formula, case, theory, remark, result
the aqueous cleavage of the Si-O bond of Si(OSiH3)2(CH3)-OSiH3 (a cluster model of a low-k organosilicate) by water, "3 further explicit waters, in pure water, associative path", PBE0-D3(BJ)/SMD//B3LYP-D4, this method missed its lab check; the change with temperature is unreliable, "log10 of the Eyring rate per bond in s⁻¹ (80 °C, in pure water) -5.1; log10 of the Eyring rate per bond in s⁻¹ (160 °C, in pure water) -3.7"
Ca-doped tetragonal (P42/nmc) HfO₂ with Ca on 6.25% of cation sites and compensating vacancies on 3.12% of O sites, "lattice-matched to the polar phase's (001) plane under -2% biaxial strain, own minimum-energy orientation, cation disorder from a single Hf₃₀Ca₂O₆₂ SQS", r²SCAN+rVV10, "this method missed its lab check; the tetragonal cell is distorted, and is tetragonal only on average", "mean static permittivity (at fixed strain) 23.4; static permittivity normal to the film (at fixed strain, with its fourfold axis in the film's plane) 24.8; lowest principal static permittivity (at fixed strain) 21.0; middle principal static permittivity (at fixed strain) 24.2; highest principal static permittivity (at fixed strain) 25.0"